Formula & Symmetry & Theory & Remark & net magnetization [μB/atom] \\
\hline
Pt$_3$S$_2$ (platinum sulfide) & No. 166 & r²SCAN+rVV10 & - & 0.00 \\
PrCd3O5 & P-6m2 & DFT-r2SCAN & 4f moments left out; the magnetic order is undecided & 0.11 \\
CoAs$_2$ (cobalt arsenide) & No. 205 & DFT-r2SCAN & - & 0.00 \\
La$_2$Pd$_2$O$_7$ (lanthanum palladium oxide) & No. 227 & DFT-r2SCAN & - & 0.00 \\